r²SCAN gives the TaNaTe2 (10-10) surface in P6_3/mmc a vacuum work function of 3.38 eV.
r²SCAN gives the (10-17) surface of Hf3Be2C4 in R-3m a vacuum work function of 3.93 eV.
r²SCAN predicts that the TaTi4N5 (310) surface in I4/m has a vacuum work function of 2.78 eV.
r²SCAN gives the CoO2 (100) surface in Pnnm a vacuum work function of 7.31 eV.
r²SCAN gives the Ti5Ge2N8 (0001) surface in R-3m a vacuum work function of 5.27 eV.
r²SCAN predicts that the (130) surface of K6AlAs2 in Ibam has a vacuum work function of 2.46 eV.
r²SCAN gives the Ga6Au4K (103) surface in I4/mmm a vacuum work function of 3.53 eV.
r²SCAN predicts that the Al4Cu4Ba (001) surface in I4/mmm has a vacuum work function of 2.08 eV.
r²SCAN predicts that the (311) surface of In3O4 in Fd-3m has a vacuum work function of 4.24 eV.
r²SCAN gives the In9Ni2K (10-10) surface in P6/mmm (no spin) a vacuum work function of 3.57 eV.
r²SCAN predicts that the Sn4As3Se (101) surface in I4/mmm has a vacuum work function of 4.48 eV.
r²SCAN predicts that the SnPbPd6 (112) surface in P4/mmm has a vacuum work function of 4.61 eV.